Computed values

Formula, Space group, System, Method, Surface energy σ [J m⁻²]
CoNi, P-3m1, "(10-11) slab, 6.2 Å film", EAM (force field), 3.61